ZnAl₂SiN₄ in Pmc2₁, no. 26
functional: DD-r2SCANH with spin-orbit coupling
minimum direct energy gap less the fundamental gap with the dielectric-dependent hybrid DD-r²SCANH: 0.20 eV

Li₂Ba₂SrCaSi₂N₆ in C2/c, no. 15
functional: DD-r2SCANH with spin-orbit coupling
minimum direct energy gap less the fundamental gap with the dielectric-dependent hybrid DD-r²SCANH: 0.10 eV

cubic double perovskite barium magnesium tungstate
functional: DD-r2SCANH with spin-orbit coupling
minimum direct energy gap less the fundamental gap with the dielectric-dependent hybrid DD-r²SCANH: 0.06 eV

InAl₂Sb₃ in P4̄m2, no. 115
functional: DD-r2SCANH with spin-orbit coupling
minimum direct energy gap less the fundamental gap with the dielectric-dependent hybrid DD-r²SCANH: 0.00 eV